First-principles data

Calculations on a Zn atom (bonded to 4 O; 3.91 Å from the defect) at an O vacancy holding two H (charge +2; as one H on metal and a hydroxyl; the missing O was bonded to 2 Ga and 1 Zn; nearest metals Zn at 1.7 Å, Ga at 1.8 Å, Ga at 3.0 Å, Ga at 3.1 Å and Ga at 3.6 Å) in non-crystalline Ga-Zn oxide of metal composition Ga:Zn = 1:1 with HSE06 on r2SCAN geometries (remark: such values missed their lab check; a learned potential made the glass; includes a lasting rearrangement of the glass) yield a ⁶⁷Zn quadrupole coupling C_Q (eQV_zz/h) of -20.8 MHz. Calculations on a Zn atom (bonded to 4 O; 2.60 Å from the defect) at interstitial H (charge +1; as a hydroxyl; nearest metals Zn at 2.4 Å, Ga at 2.5 Å, Zn at 2.6 Å, Zn at 2.6 Å and Zn at 2.8 Å) in amorphous Ga-Zn oxide (Ga:Zn = 1:5) with HSE06 on r2SCAN geometries (remark: such values missed their lab check; a learned potential made the glass; includes a lasting rearrangement of the glass) yield a ⁶⁷Zn quadrupole coupling C_Q (eQV_zz/h) of 37.2 MHz. Calculations on a Zn atom (bonded to 4 O at 1.88 to 2.11 Å) in non-crystalline Ga-Zn oxide of metal composition Ga:Zn = 1:2 (defect-free, quenched sample 4) with r2SCAN (remark: such values missed their lab check; a learned potential made the glass) yield a ⁶⁷Zn quadrupole coupling C_Q (eQV_zz/h) of -25.6 MHz and an asymmetry parameter of the nuclear quadrupole interaction of 0.73. With r2SCAN, we obtain for a Zn atom (bonded to 4 O; 3.66 Å from the defect) (the lower in coupling of 2 such) at an O vacancy holding one H (charge -1; as H on metal; the missing O was bonded to 1 In and 3 Zn; nearest metals Zn at 1.9 Å, Zn at 2.0 Å, Zn at 2.1 Å, In at 2.6 Å and Zn at 3.1 Å) in non-crystalline In-Zn oxide of metal composition In:Zn = 1:5 (remark: such values missed their lab check; a learned potential made the glass; metals trap two of the electrons, and in HSE06 such forms are almost never as stable as charge +1) a ⁶⁷Zn quadrupole coupling C_Q (eQV_zz/h) of -33.7 MHz and an asymmetry parameter of the nuclear quadrupole interaction of 0.15.